Calculated properties

Task: estimate the r2SCAN-D4//ωB97X-D3(BJ) result for the gas-phase DEA reaction GaHF2 + e⁻ → GaHF + F⁻ (remark: not checked against measurements).
Answer: thermochemical threshold energy at 0 K 2.08 eV

Q: What does r2SCAN+rVV10 give for C2H2 adsorbed on α-quartz SiO2(0001) with 9.7 geminal silanols per nm² (coverage 0.70 per nm², intact) (remark: this method missed its lab check)?
A: The adsorption energy (negative if bound) is -0.25 eV.

Q: What does r2SCAN ΔSCF on r2SCAN+rVV10 geometries give for a Cl atom (bonded to B, and to 2 Ru of the surface) of intact adsorbed BCl3 on Ru(0001) surface with a 1/4 ML p(2×2) oxygen adlayer in hcp hollow sites (coverage 0.99 per nm²) (remark: its lab check passed, but had no case like this; at best metastable, as a reacted form is lower)?
A: The core-level Cl 2p3/2 binding energy (from the Fermi level, calibrated to one measured line) is 199.04 eV.

Task: estimate the r2SCAN+rVV10 result for diethylzinc on clean Pd(111) (coverage 0.95 per nm², reacted: split into ZnC2H5 (on Pd) and C2H5 (on Pd), 1 Zn-C bond opened).
Answer: shortest bond from adsorbate Zn to surface Pd 2.48 Å and shortest bond from adsorbate C to surface Pd 2.04 Å

Task: estimate the r²SCAN result for In2NSr4 (I41/amd, no. 141) (r2SCAN structure).
Answer: mean Fermi velocity 3.61 ×10⁵ m/s

Task: estimate the r2SCAN on r2SCAN+rVV10 geometries result for a surface Ru atom (bonded to 6 Al and 4 Ru, and to C and O of the adsorbate; 0.1 Å above the adsorbate-free surface's top heavy atom) beside intact adsorbed HCOOH on bare RuAl(110) (coverage 1.00 per nm²) (remark: at best metastable, as a reacted form is lower).
Answer: Bader charge of Ru (ground state) -1.19 e and Bader charge of Ru (with the core hole, counting its charge) -1.17 e

Q: What does CCSD(T)//ωB97X-D3(BJ) give for the gas-phase dissociation SiMe2(NMe2) → SiMe(NMe2) + CH3 (remark: not checked against measurements)?
A: The bond dissociation energy at 0 K is 1.98 eV.

Q: What does r2SCAN + one-dimensional multiphonon theory with HSE06 coupling give for a Si-on-Zr substitution in monoclinic zirconium oxide (net spin 0 μB at charge 0 and 1 μB at charge -1, in a metastable form at charge 0) (remark: from an extrapolated curve; such values missed their lab check badly, and real capture can be far faster)?
A: The direct multiphonon capture cross-section at 300 K (electron capture at charge 0) is 3.3e-19 cm².

Task: estimate the r²SCAN result for an O vacancy in amorphous In-Zn oxide (In:Zn = 5:1) (Fermi level at the conduction band minimum, against ½O2) (remark: a learned potential made the glass; not checked against measurements).
Answer: standard deviation over sites of the formation energy (charge +2) 0.63 eV

Q: What does r2SCAN on r2SCAN+rVV10 geometries give for the reaction Si-C + HF → Si-F + H-C of one molecule with one Si-C bond in a-SiOC (9 at.% C, H-free, Si42C10O64 supercell) (at one 1.98 Å bond picked for a low product, with the attacked Si bonded to 3 O and 1 C, and the leaving C to 4 Si at angles of 108°, 108° and 120° to the bond) (remark: not checked against measurements; the glass is a bond-switching model)?
A: The energy of the molecule beside the bond before it reacts (relative to the free gas and the empty glass) is -0.48 eV.

Q: What does ωB97M-V//ωB97X-D3(BJ) give for the gas-phase dissociative electron attachment e⁻ + Mg(NHMe)2 → Mg(NHMe)⁻ + NHMe (remark: not checked against measurements)?
A: The thermochemical threshold energy at 0 K is 2.11 eV.

Task: estimate the BEEF-vdW on rescaled rev-vdW-DF2 geometries result for Rh(100) with one top-layer Rh atom replaced by Mg (remark: the same calculation in rev-vdW-DF2 missed its lab check on pure metals).
Answer: substitution energy (Mg taken from solid Mg, Rh returned to solid Rh) -1.46 eV and segregation energy (from the like site 3.7 Å deep, negative if this site is favored) -0.74 eV

Task: estimate the r2SCAN+rVV10 result for Hf-doped SrTiO3 perovskite (1 Hf replacing Ti per 4 f.u.) ((110) film clamped to the lattice of SrRuO3, space group P1) (remark: not checked against measurements; for one orientation of the dopants).
Answer: mean bond length of Sr 2.717 Å, shortest bond of Sr 2.527 Å, effective coordination number of Sr 10.6, largest displacement of Sr from its ideal site 0.10 Å, mean bond length of Hf 2.045 Å and shortest bond of Hf 2.027 Å

Task: estimate the PBEsol ΔSCF on r2SCAN+rVV10 geometries result for an O atom (in C5MoO5; bonded to C; one of 2 alike) of the adsorbed product of the step Mo(CO)6 → Mo(CO)5* + CO* on pristine molybdenum (110) substrate (coverage 0.89 per nm²) (remark: not checked against measurements; the product may have lower forms).
Answer: core-level O 1s binding-energy shift (relative to O bonded to C in gaseous hexacarbonylmolybdenum, after adding the adsorbate-free surface's work function) -2.63 eV

Task: estimate the PBEsol + transition-state theory with r2SCAN vibrations result for interstitial Ni in Al3Ni (Pnma, no. 62) (remark: the same calculation in r2SCAN missed its lab check on diffusion in compounds).
Answer: log10 of the defect's own diffusion coefficient in cm²/s at 300 °C (along a) -13.2

Q: What does ωB97M(2)//PBE0-D3(BJ) give for the gas-phase reaction CH4 → CH3 + H?
A: The reaction enthalpy at 298 K is 440.6 kJ/mol.

Q: What does HISS give for a Fe interstitial defect in 4H-carborundum (net spin 1 μB at charge -1 and 0 μB at charge -2) (remark: this method missed its lab check)?
A: The transition level above valence band (-1/-2) is 3.51 eV and the transition level below conduction band (-1/-2) is 0.17 eV.

Task: estimate the RPBE result for the Σ25 (534)[11-2] symmetric tilt grain boundary in CsCl-type IrAl (remark: not checked against measurements).
Answer: work of separation 2.80 J/m²

Q: What does RPBE give for a Si dangling bond (backed by two Si and one O) near the interface of SiO2 on Si(001) under 1.5% biaxial tension (0.7 Å into the Si from interface 2, total charge 0, reaction: Si• + H2 → Si-H + H) (remark: one path at one site in one model; the released atom ends up bonded, not free; the same calculation in HSE06 missed its lab check)?
A: The energy of the initial state relative to the neutral dangling bond alone and H2 in the gas is 0.82 eV, the energy of the transition state relative to the neutral dangling bond alone and H2 in the gas is 1.23 eV, the energy of the final state relative to the neutral dangling bond alone and H2 in the gas is 0.76 eV and the reaction energy from separated reactants to separated products is 1.41 eV.

Task: estimate the transition-state theory on PBEsol with r2SCAN+rVV10's prefactor result for Ir/Ir(111), single adatom at an A-type step with alternating Ir and Al edge atoms (remark: the same calculation in r2SCAN+rVV10 missed its lab check on barriers; the adatom is metastable, as it's lower once it enters or rearranges the surface; the added element's arrangement is assumed).
Answer: rate per path of hopping on the terrace (25 °C) 280000 s⁻¹, rate per path of hopping on the terrace (100 °C) 7e+06 s⁻¹, rate per path of hopping on the terrace (250 °C) 2.7e+08 s⁻¹ and rate per path of hopping on the terrace (400 °C) 2.1e+09 s⁻¹

Q: What does rev-vdW-DF2 give for Te-substitutional N in freestanding ML 2H-MoTe2 (remark: such values missed their lab check)?
A: The transition level above valence band (+1/0) is -0.11 eV, the transition level below conduction band (+1/0) is 1.22 eV, the transition level relative to the vacuum level (+1/0) is -5.19 eV, the transition level above valence band (0/-1) is 0.56 eV, the transition level below conduction band (0/-1) is 0.55 eV and the transition level relative to the vacuum level (0/-1) is -4.52 eV.

Q: What does LAK ΔSCF on r2SCAN geometries give for an In atom (neighbours O at 2.08, 2.22, 2.23 and 2.36 Å; H at 1.72 Å; nearest metal Zn at 2.93 Å; 1.72 Å from the defect) at an O vacancy holding two H (charge 0; as two H on metals; the missing O was bonded to 1 In and 2 Ga; nearest metals Ga at 2.0 Å, Ga at 2.0 Å, In at 2.4 Å, Zn at 2.9 Å and Zn at 3.0 Å) in amorphous InGaZnO4 (remark: not checked against measurements; a learned potential made the glass)?
A: The core-level In 3d binding-energy shift (relative to its element's mean in the defect-free film) is 0.09 eV.

Q: What does rev-vdW-DF2 give for CH3I* → CH3* + I* on Cu(111)?
A: The C-I distance in the transition state (breaking bond) is 2.85 Å, the magnitude of the transition state's imaginary frequency (rigid slab) is 292 cm-1, the net Bader charge on the adsorbate in the transition state is -0.19 e and the zero-point correction to the forward barrier is -0.08 eV.

Task: estimate the HSE result for a vanadium-on-Be substitution in wurtzite beryllia (remark: less sure for a partly filled d or f shell; the host's gap may be too narrow; this method missed its lab check).
Answer: transition level above valence band (+3/+2) 0.52 eV, transition level below conduction band (+3/+2) 9.04 eV, transition level above valence band (+2/+1) 1.92 eV, transition level below conduction band (+2/+1) 7.65 eV, transition level above valence band (+1/0) 5.23 eV and transition level below conduction band (+1/0) 4.33 eV

Q: What does CCSD(T)//ωB97X-D3(BJ) give for the gas-phase DEA reaction GaBr3(C2H4) + e⁻ → GaBr2(C2H4) + Br⁻ (remark: not checked against measurements)?
A: The thermochemical threshold energy at 0 K is 0.25 eV.

Q: What does r²SCAN give for a Zn atom (bonded to 4 O; 2.30 Å from the defect) at an O vacancy holding one H (charge -1; as H on metal; the missing O was bonded to 1 In, 1 Ga and 2 Zn; nearest metals Zn at 1.9 Å, Ga at 1.9 Å, In at 2.2 Å, Zn at 2.3 Å and Zn at 3.4 Å) in amorphous 5:1:6 indium-gallium-zinc oxide (remark: not checked against measurements; a learned potential made the glass; it may ionize in a larger cell; metals trap two of the electrons, and in HSE06 such forms are almost never as stable as charge +1; without the cell's charged background, about 0.2 eV higher per unit of positive charge; with the core hole its sign may differ)?
A: The initial-state Zn 1s binding-energy shift (relative to its element's mean in the defect-free film) is 0.69 eV and the initial-state Zn 1s binding-energy shift (relative to the same atom without the defect) is 0.36 eV.

Task: estimate the ωB97M-V//r2SCAN+rVV10 result for the reaction Co(py)2* + 2 Cl* → CoCl2(py)2(g) (py = pyridine) at the added Co atom (originally bonded to 4 Cl) on CoCl2(10-14) with one added CoCl2 unit (1.49 nm² cell) (remark: not checked against measurements).
Answer: desorption energy of the etch product 1.81 eV

Q: What does HSE give for a pair made of a substitutional Zn dopant and a Li interstitial defect in diamond cubic elemental silicon (net spin 1 μB at charge 0 and 0 μB at charge -1) (remark: the carrier changes its orbital on the way; from an extrapolated curve; such barriers missed their lab check, and real ones can be far lower)?
A: The classical capture barrier from the configuration-coordinate curves (electron capture at charge 0) is 0.78 eV, the Marcus capture barrier (electron capture at charge 0) is 1.19 eV and the Marcus capture barrier (hole capture at charge -1) is 0.03 eV.

Task: estimate the HSE06 ΔSCF on r2SCAN+rVV10 geometries result for a Mo atom (in C5MoO5; bonded to 5 C, and to O of the surface) of the adsorbed product of the step Mo(CO)6 → Mo(CO)5* + CO on hydroxylated m-HfO2(-111) with terminal and bridging OH coverages of 2.3 and 2.3 nm⁻² (coverage 0.76 per nm²) (remark: not checked against measurements; the product may have lower forms; less sure for a transition metal in a compound).
Answer: core-level Mo 3d5/2 binding-energy shift (relative to Mo bonded to 6 C in gaseous hexacarbonylmolybdenum) -1.24 eV

Task: estimate the HSE result for an O vacancy with added F near the interface of amorphous Al2O3 on β-Ga2O3(-201) (1.1 Å into the β-Ga2O3 from interface 1) (remark: one site in one model; not checked against measurements).
Answer: binding energy (positive if bound) relative to a free F atom (charge +1 before and after) 6.09 eV, binding energy (positive if bound) relative to a free F atom (Fermi level at the VBM of β-Ga2O3) 3.32 eV, binding energy (positive if bound) relative to a free F atom (Fermi level at mid-gap of β-Ga2O3) 5.42 eV and binding energy (positive if bound) relative to a free F atom (Fermi level at the CBM of β-Ga2O3) 3.88 eV

Q: What does a collision-limit estimate on r2SCAN-D4//PBE0-D3(BJ) give for the gas-phase reaction Sn(NHtBu)4 → Sn(NHtBu)3 + NHtBu (remark: not checked against measurements)?
A: The log10 of an upper bound on the high-pressure rate constant in s⁻¹ (200 °C) is -4.4, the log10 of an upper bound on the high-pressure rate constant in s⁻¹ (300 °C) is 0.0 and the log10 of an upper bound on the high-pressure rate constant in s⁻¹ (400 °C) is 3.1.

Task: estimate the RPBE//r2SCAN+rVV10 result for AlN(10-10), with one OH on each top Al and one H on each top N, after adsorbing 4.3 HF per nm² (0.93 nm² cell) (remark: a rebuilt layer, which a real surface needn't reach; the starting surface has a lower form).
Answer: shift of the vacuum level from the unmodified surface (against the potential deep in the slab) -1.25 eV